DFT results

At the r2SCAN ΔSCF on r2SCAN+rVV10 geometries level, a Cl atom (bonded to Ta; Cl-Ta 2.35 Å; one of 4 alike) of intact adsorbed TaCl5 on α-cristobalite SiO₂(101) slab with single (Q3) silanols at a coverage of 4.9 nm⁻² (at a coverage of 0.61/nm²) (remark: not checked against measurements) shows a ΔBE(Cl 2p3/2) vs. Cl bonded to Ta at 2.27 Å in TaCl₅(g) of -1.50 eV, an initial-state part of the Cl 2p3/2 shift (relative to Cl bonded to Ta in gaseous TaCl5, 2.27 Å from its heavy neighbour) of -0.83 eV and a final-state (screening) part of the Cl 2p3/2 shift (relative to Cl bonded to Ta in gaseous TaCl5, 2.27 Å from its heavy neighbour) of -0.67 eV.
At the DFT-PBEsol level, Cᵢ migration in AlN (path: the lowest for long-range travel within one plane, charge +2) (remark: not checked against measurements) shows an E_mig of 1.09 eV.